* CdAcPO (space group P4/nmm, no. 129): DFT-r2SCAN average electron effective mass 0.29 m_e
* HgCd3SeTe3 (space group Cm, no. 8): r2SCAN+rVV10 average electron effective mass 0.05 m_e
* Rb5CuBiSb (space group R3m): AM05 average electron effective mass 0.14 m_e
* Y2CI2 (space group R-3m, no. 166): DFT (LDA) average electron effective mass 0.41 m_e
* NbHfAlO6 (space group P42nm, no. 102): rMS-RPBEl average electron effective mass 1.24 m_e
* Pt4HfS4Se6 (space group Cm, no. 8), free-standing 2D crystal, 2 layers thick: rVV10 average electron effective mass 0.57 m_e
* HgBeS2 (space group I-42d, no. 122): DFT-r2SCAN average electron effective mass 0.24 m_e
* Zn2CdSTe2 (space group P3m1, no. 156): HSE12 average electron effective mass 0.16 m_e
* Ga2AlIn2P3S3 (space group Pmm2, no. 25): TASK average electron effective mass 0.30 m_e
* NiKCsCl5 (space group Imm2, no. 44): DFT-r2SCAN average electron effective mass 2.69 m_e
* CuMgNaF6 (space group P312, no. 149): r2SCAN+rVV10 (remark: doubtful) average electron effective mass 5.51 m_e
* Zn2SrK2Se2S2 (space group Cm, no. 8): DFT-r2SCAN average electron effective mass 0.29 m_e
* Mg3BeS4 (space group I-42m, no. 121): DFT-HSE06 average electron effective mass 0.43 m_e
* Sc2Sr2BaO6 (space group I4/mmm, no. 139): DFT-PBEsol average electron effective mass 1.07 m_e
* LiRbH2Br4 (space group I222, no. 23): PBEsol+D3 average electron effective mass 0.34 m_e
* In2Zn2O5 (space group R3m, no. 160): DFT-PBEsol average electron effective mass 0.14 m_e
* In2Ba3As2P2 (space group Cm, no. 8): DFT-r2SCAN average electron effective mass 0.34 m_e
* ZrS2Br2 (space group P-1, no. 2): r2SCAN+D3(BJ) (remark: doubtful) average electron effective mass 2.66 m_e
* NaTePO5 (space group P-1): DFT-PBEsol average electron effective mass 1.33 m_e
* Zn2CdMgTeSe3 (space group Pm, no. 6): DFT-PBEsol (remark: doubtful: the gap is so narrow that the bands may be inverted) average electron effective mass 0.08 m_e
* Na2PbGeCl6 (space group R3): DFT-PBEsol (remark: doubtful) average electron effective mass 0.81 m_e
* Ga3Al3NP3As2 (space group Pm, no. 6): mTASK average electron effective mass 0.21 m_e
* CsCuCdSe2 (space group Cmme): r2SCAN+rVV10 average electron effective mass 0.29 m_e
* KFr3Cl4 (space group Cmmm, no. 65): MS0 average electron effective mass 0.40 m_e
* SrSnS3 (space group R-3): r2SCAN+rVV10 (remark: doubtful) average electron effective mass 0.35 m_e
* NaPSe3 (space group C2/m, no. 12): revTPSS (remark: doubtful) average electron effective mass 1.39 m_e
* Sr4SiGeO8 (space group Cmmm, no. 65): DFT-r2SCAN average electron effective mass 0.44 m_e
* scheelite NbLuO4 (space group I41/a, no. 88): DFT-PBEsol (remark: doubtful) average electron effective mass 2.11 m_e
* SbSeCl (space group R-3m), sheet, 3 layers: rVV10 average electron effective mass 0.19 m_e
* ScGaAl2N4 (space group Pm): DFT-r2SCAN average electron effective mass 0.30 m_e
* AlCuIrNb (space group F-43m, no. 216): HLE17 (remark: doubtful: the gap is so narrow that the bands may be inverted) average electron effective mass 0.21 m_e
* double perovskite PtLa2MgO6: DFT-PBEsol (remark: doubtful) average electron effective mass 1.95 m_e